We ran DFT (PBEsol) on In1 N4 P1 Zn2 [#31] and found that its G_Hill is 85.15 GPa, its isotropic Young's modulus in the Voigt–Reuss–Hill (VRH) scheme is 220.1 GPa, its Voigt-Reuss-Hill Poisson ratio ν_VRH is 0.292, its polycrystalline P-wave velocity is 6.934 km/s, its v_t (polycrystal) is 3.755 km/s and its Debye temperature Θ_D from the average sound velocity is 553.8 K.
When Al1 B7 P8 [#156] is calculated with PET-OMat-S (machine-learned potential), the G_Hill is 118.4 GPa, the isotropic Young's modulus in the Voigt–Reuss–Hill (VRH) scheme is 274.2 GPa, the highest zone-center phonon frequency of the computed cell is 755.9 cm-1, the ΔH_mix relative to BP (P63mc) and AlP (P63mc) is 139.9 meV atom⁻¹, the Voigt-Reuss-Hill Poisson ratio ν_VRH is 0.158 and the Vickers hardness H_V from an empirical formula is 17.88 GPa.
When ordered Mg0.25Cd0.75Se [#215] is calculated with DFT (PBEsol), the G_Hill is 15.15 GPa, the isotropic Young's modulus in the Voigt–Reuss–Hill (VRH) scheme is 41.34 GPa, the C11 is 62.20 GPa, the C12 is 45.05 GPa and the C44 is 22.18 GPa.
We ran PET-OMAD-S (machine-learned potential) on Mg1 Pb3 Se1 Te3 [#38] and found that its G_Hill is 18.29 GPa, its isotropic Young's modulus in the Voigt–Reuss–Hill (VRH) scheme is 46.95 GPa, its Voigt-Reuss-Hill Poisson ratio ν_VRH is 0.284, its polycrystalline P-wave velocity is 2.845 km/s, its v_t (polycrystal) is 1.563 km/s and its Debye temperature Θ_D from the average sound velocity is 165.7 K.
We ran PET-OMAD-S (machine-learned potential) on C14 Laves phase Na2K and found that its G_Hill is 1.64 GPa, its isotropic Young's modulus in the Voigt–Reuss–Hill (VRH) scheme is 4.51 GPa, its C11 is 8.63 GPa, its C12 is 5.24 GPa, its C13 is 4.76 GPa and its C33 is 8.67 GPa.
When Te3 Y4 [#166] is calculated with PET-OMAD-S (machine-learned potential), the G_Hill is 26.14 GPa, the isotropic Young's modulus in the Voigt–Reuss–Hill (VRH) scheme is 68.28 GPa, the C11 is 89.91 GPa, the C12 is 26.41 GPa, the C13 is 53.21 GPa and the C33 is 91.82 GPa.
We ran PET-OMat-S (machine-learned potential) on C3 Ge5 [#8] and found that its G_Hill is 65.17 GPa, its isotropic Young's modulus in the Voigt–Reuss–Hill (VRH) scheme is 162.3 GPa, its Voigt-Reuss-Hill Poisson ratio ν_VRH is 0.245, its polycrystalline P-wave velocity is 5.882 km/s, its v_t (polycrystal) is 3.417 km/s and its Debye temperature Θ_D from the average sound velocity is 459.3 K.
We ran PET-OMAD-S (machine-learned potential) on Al1 Bi1 Ga1 P1 [#115] and found that its G_Hill is 23.46 GPa, its isotropic Young's modulus in the Voigt–Reuss–Hill (VRH) scheme is 61.83 GPa, its C11 is 92.81 GPa, its C12 is 31.02 GPa, its C13 is 47.31 GPa and its C33 is 71.92 GPa.
We ran DFT (PBEsol) on As1 Au1 Ca1 [#186] and found that its G_Hill is 33.05 GPa, its isotropic Young's modulus in the Voigt–Reuss–Hill (VRH) scheme is 84.58 GPa, its C11 is 160.7 GPa, its C12 is 89.08 GPa, its C13 is 28.64 GPa and its C33 is 61.30 GPa.
We ran DFT (PBEsol) on Be4 In1 Ir1 [#216] and found that its G_Hill is 110.0 GPa, its isotropic Young's modulus in the Voigt–Reuss–Hill (VRH) scheme is 273.2 GPa, its C11 is 328.8 GPa, its C12 is 100.3 GPa and its C44 is 107.2 GPa.
We ran PET-OMat-S (machine-learned potential) on Cd1 S4 Se2 Zn5 [#156] and found that its G_Hill is 27.53 GPa, its isotropic Young's modulus in the Voigt–Reuss–Hill (VRH) scheme is 71.73 GPa, its C11 is 98.49 GPa, its C12 is 45.00 GPa, its C13 is 35.40 GPa and its C33 is 117.2 GPa.
We ran MACE-MPA-0 (machine-learned potential) on S1 Sc1 Se1 Y1 [#6] and found that its G_Hill is 50.13 GPa, its isotropic Young's modulus in the Voigt–Reuss–Hill (VRH) scheme is 124.9 GPa, its highest zone-center phonon frequency of the computed cell is 294.2 cm-1, its ΔH_mix relative to YScSe2 (R3m) and YScS2 (R3m) is 5.344 meV atom⁻¹, its Voigt-Reuss-Hill Poisson ratio ν_VRH is 0.245 and its polycrystalline P-wave velocity is 5.581 km/s.
We ran WC on Cl6 K1 Rb2 Tl1 [#148] and found that its G_Hill is 3.98 GPa, its isotropic Young's modulus in the Voigt–Reuss–Hill (VRH) scheme is 11.13 GPa, its v_t (polycrystal) is 1.100 km/s and its Debye temperature Θ_D from the average sound velocity is 117.2 K.
We ran PET-OMat-S (machine-learned potential) on Au1 Ga1 Mg2 Pt1 [#15] and found that its G_Hill is 33.01 GPa, its isotropic Young's modulus in the Voigt–Reuss–Hill (VRH) scheme is 87.84 GPa, its highest zone-center phonon frequency of the computed cell is 275.4 cm-1, its ΔH_mix relative to Mg2Pt2Ga (Immm) and Mg2Au2Ga (Immm) is 1.571 meV atom⁻¹, its Voigt-Reuss-Hill Poisson ratio ν_VRH is 0.331 and its polycrystalline P-wave velocity is 3.783 km/s.
When Al2 Ti5 [#12] is calculated with EAM (force field) (remark: doubtful: it relaxed to a cell whose proportions differ from the given one's by over 8%), the G_Hill is 50.60 GPa, the isotropic Young's modulus in the Voigt–Reuss–Hill (VRH) scheme is 132.4 GPa, the Voigt-Reuss-Hill Poisson ratio ν_VRH is 0.308, the polycrystalline P-wave velocity is 6.699 km/s, the v_t (polycrystal) is 3.525 km/s and the Debye temperature Θ_D from the average sound velocity is 455.6 K.
When LaNbGe [P4/nmm] is calculated with PET-OMat-S (machine-learned potential), the G_Hill is 16.67 GPa, the isotropic Young's modulus in the Voigt–Reuss–Hill (VRH) scheme is 45.21 GPa, the C11 is 82.44 GPa, the C12 is 77.96 GPa, the C13 is 32.66 GPa and the C33 is 55.59 GPa.